Computed values

Within r2SCAN meta-GGA, the (110) surface of HfAuAg [P4/mmm] (7.5 Å film) is found to have an average nearest-neighbor distance of 2.879 Å, a slab thickness between the outermost nuclei of 5.050 Å and a minimum interatomic distance of 2.851 Å.

Within PET-OMat-S (machine-learned potential), PtNiAl3 [P3m1] (remark: without LO-TO splitting) is found to have a top zone-centre optical mode of 370 cm⁻¹.

Within SevenNet-0 (machine-learned potential), TaWN [P4/nmm] is found to have a bulk elastic modulus of 305 GPa.

A N atom occupying a S lattice site (next to 2 Mn and 1 Ni) in MnNiS4 [Imma] (12.5% N substitution) was studied in PBEsol+DMFT (remark: not the ground state), where its maximum dynamically screened moment of a d shell in the paramagnetic state equals 2.476 Bohr magnetons and its maximum instantaneous local moment of a d shell equals 2.876 Bohr magnetons.

A neutral B interstitial defect in Fe2Pt [Pnma] (24-atom cell, Fe-rich growth conditions) was studied in PET-OMat-S (machine-learned potential), where its formation enthalpy equals 0.30 eV.

Within HSE06 hybrid DFT, the (001) face of Ir2Rh [Immm] (4.0 Å slab) is found to have a vacuum work function of 4.61 eV.

Within DFT-LDA, a neutral S interstitial in Ga2SSe2 [I41md] (50-atom cell, chemical potentials of the pure elements) (remark: doubtful: it includes the strain energy of another functional's geometry) is found to have a formation enthalpy of 0.00 eV.

A neutral H interstitial defect in NbWCo4 [P-3m1] (36 atoms per supercell) was studied in r2SCAN+rVV10, where its D(E) averaged from about 0.4 eV below to about 0.4 eV above EF equals 1.350 states/eV per atom.